| crystal | system | method | remark | infrared band strength per cell for out-of-plane polarisation [km/mol] |
|---|---|---|---|---|
| otherwise hydrogen-saturated 2×1 silicon (001) surface | band of the rock of SiH3 bonded to Ge (2 modes per cell) at the reacting site after the step SiH3Cl(g) → SiH3* + Cl* (at the two atoms of one dimer (bare Ge and bare Ge)), lateral cell size 2.4 nm² | r2SCAN+rVV10 | not checked against measurements; this method's intensities are noisy on Si and Ge, and weak ones by twofold or more; the product may have lower forms | 0.6 |